{"formula": "RhPd5Au6", "sg": "Immm", "xc": "r²SCAN", "states at the Fermi level per eV per atom of its element (Rh 4d)": 2.60, "states at the Fermi level per eV per atom of its element (Pd 4d)": 0.72, "states at the Fermi level per eV per atom of its element (Au 5d)": 0.23}
{"formula": "TaNb5Rh2", "sg": "P-4m2", "xc": "r²SCAN", "states at the Fermi level per eV per atom of its element (Ta 5d)": 0.40, "states at the Fermi level per eV per atom of its element (Nb 4d)": 0.53, "states at the Fermi level per eV per atom of its element (Rh 4d)": 0.37}
{"formula": "Sr2Rh2ZnIn", "sg": "Ibam", "xc": "r²SCAN", "states at the Fermi level per eV per atom of its element (Sr 4d)": 0.30, "states at the Fermi level per eV per atom of its element (Rh 4d)": 0.32, "states at the Fermi level per eV per atom of its element (Zn 3d)": 0.008, "states at the Fermi level per eV per atom of its element (In 5s)": 0.070, "states at the Fermi level per eV per atom of its element (In 5p)": 0.32}
{"formula": "Eu2PdSi3", "sg": "P6/mmm", "xc": "r²SCAN", "states at the Fermi level per eV per atom of its element (Eu 5d)": 0.30, "states at the Fermi level per eV per atom of its element (Eu 4f)": 1.46, "states at the Fermi level per eV per atom of its element (Pd 4d)": 0.15, "states at the Fermi level per eV per atom of its element (Si 3p)": 0.23}